## Si (silicon) [Fd-3m], substitutional C on the Si site at the 90° Shockley partial dislocation, Burgers vector 1/6⟨112⟩, line along ⟨110⟩, glide plane (111), core structure: glide set, with the single-period reconstruction, one defect per 15.4 Å of line
r2SCAN results
shortest bond length of C at the dislocation core in the 0 charge state: 1.95 Å
Löwdin charge on C at the dislocation core in charge state 0: -0.81 e
distance r from the core center, most stable site, charge state 0: 3.7 Å
percentage excess in Voronoi volume, in the pristine core, at its preferred site in charge state 0: -6.1 %

## GaAs (gallium(III) arsenide) [F-43m], C substituting for As at the Ga core of a 90° Shockley partial, Burgers vector 1/6⟨112⟩, line along ⟨110⟩, glide plane (111), core structure: glide set, with the double-period reconstruction, one defect per 16.0 Å of line
r2SCAN results
shortest bond length of C at the dislocation core in the +1 charge state: 1.97 Å
Löwdin charge on C at the dislocation core in charge state +1: -0.78 e
distance r from the core center, most stable site, charge state +1: 4.7 Å
percentage excess in Voronoi volume, in the pristine core, at its preferred site in charge state +1: -0.8 %

## Ru (ruthenium metal) [P6_3/mmc], C in an interstitial site at an edge ⟨a⟩ dislocation on the basal plane, Burgers vector b = 1/3⟨11-20⟩, dislocation line ∥ ⟨1-100⟩, glide plane (0001), defect spacing along the line 9.3 Å
PBEsol results
distance between C and its closest neighboring atom in the bulk: 1.99 Å
Löwdin charge of C in the bulk: -0.61 e